Simulation summary

Within rev-vdW-DF2, LaIn2SbTe6 [Pm, no. 6] (remark: doubtful: it includes the strain energy of another functional's geometry) is found to have a ΔEf of -0.50 eV atom⁻¹.

SrNiZn2 [R3m, no. 160] was studied in LDA (remark: doubtful: it includes the strain energy of another functional's geometry), where its ΔEf equals -0.21 eV atom⁻¹.

InGa2AlSb4 [Pmm2, no. 25] was studied in rVV10 (remark: doubtful: it includes the strain energy of another functional's geometry), where its ΔEf equals -0.11 eV atom⁻¹.

GaAl2P3 [C222, no. 21] was studied in PBEsol, where its ΔEf equals -0.52 eV atom⁻¹.

Rh3NiGa2 [Cmmm, no. 65] was studied in optPBE-vdW, where its ΔEf equals -0.43 eV atom⁻¹.

Within r2SCAN, Mo2PtCo [Pmm2] is found to have a ΔEf of -0.06 eV atom⁻¹.

ordered Sr0.5Ca0.5O [P4/mmm, no. 123] was studied in PBEsol, where its ΔEf equals -2.88 eV atom⁻¹.

Ti2CoIn [F-43m, no. 216] was studied in r2SCAN (remark: doubtful), where its ΔEf equals -0.12 eV atom⁻¹.

Hf2Zr2O [P4/mmm, no. 123] was studied in PBEsol, where its ΔEf equals -1.15 eV atom⁻¹.

Within LAK, Ag3SbSe3 [R3c, no. 161] (remark: doubtful: it includes the strain energy of another functional's geometry) is found to have a ΔEf of -0.23 eV atom⁻¹.

TiCu3S4 [I-42m, no. 121] was studied in HSE06, where its ΔEf equals -0.67 eV atom⁻¹.

AuGaTe2 [P1] was studied in TM (remark: doubtful: it includes the strain energy of another functional's geometry), where its ΔEf equals -0.13 eV atom⁻¹.

Within LDA, PbGe3Se2Te2 [Cm, no. 8] (remark: doubtful: it includes the strain energy of another functional's geometry) is found to have a ΔEf of -0.21 eV atom⁻¹.

TaMo4 [R-3m, no. 166] was studied in WC (remark: doubtful: it includes the strain energy of another functional's geometry), where its ΔEf equals -0.09 eV atom⁻¹.

Hf2SnS5Se [P3m1] was studied in SevenNet-0+D3(BJ) (machine-learned potential), where its ΔEf equals -1.25 eV atom⁻¹.

Within vdW-DF3-opt2, CuInSb [P21/m, no. 11] (remark: doubtful: it includes the strain energy of another functional's geometry) is found to have a ΔEf of 0.07 eV atom⁻¹.